Calculated properties

We ran r2SCAN meta-GGA on Hf6Si2B [P-62m] and found that its mean ε2 over 800–2500 nm (interband only, no Drude term) is 24. We ran r2SCAN meta-GGA on SrMgPdGe2 [I-4m2] and found that its mean ε2 over 800–2500 nm (interband only, no Drude term) is 22. We ran r2SCAN meta-GGA on Ti2RuGe2 [P4/mbm] and found that its mean ε2 over 800–2500 nm (interband only, no Drude term) is 36. When Sc2Ni3CuSi4 [P-4m2] is calculated with r2SCAN meta-GGA, the mean ε2 over 800–2500 nm (interband only, no Drude term) is 25. When ScV2Al4 [I4/mmm] is calculated with r2SCAN meta-GGA, the mean ε2 over 800–2500 nm (interband only, no Drude term) is 22. When Ir5InGa4 [P4/mmm] is calculated with r2SCAN meta-GGA, the mean ε2 over 800–2500 nm (interband only, no Drude term) is 27. We ran r2SCAN meta-GGA on MgZrRuRh [P4mm] and found that its mean ε2 over 800–2500 nm (interband only, no Drude term) is 31. When TiAsTe [Immm] is calculated with r2SCAN meta-GGA, the mean ε2 over 800–2500 nm (interband only, no Drude term) is 30. We ran r2SCAN meta-GGA on OsAl [Pm-3m] and found that its mean ε2 over 800–2500 nm (interband only, no Drude term) is 4.0. We ran r2SCAN+rVV10 on La5BiTe4 [I4/mmm] and found that its mean ε2 over 800–2500 nm (interband only, no Drude term) is 3.4. When Mn2NiPtN [P4/mmm] is calculated with r2SCAN meta-GGA, the mean ε2 over 800–2500 nm (interband only, no Drude term) is 28. When CaAu6Ga [P4/mmm] is calculated with r2SCAN meta-GGA, the mean ε2 over 800–2500 nm (interband only, no Drude term) is 47. When La4Ir3Ga16 [P4/mmm] is calculated with r2SCAN meta-GGA, the mean ε2 over 800–2500 nm (interband only, no Drude term) is 29. When La2Ga3 [Cmce] is calculated with r2SCAN meta-GGA, the mean ε2 over 800–2500 nm (interband only, no Drude term) is 30. When Ce2VWN6 [P2_1/c] is calculated with r2SCAN meta-GGA, the mean ε2 over 800–2500 nm (interband only, no Drude term) is 14. We ran r2SCAN meta-GGA on Sr2MgPt2Sn3 [Cm] and found that its mean ε2 over 800–2500 nm (interband only, no Drude term) is 30.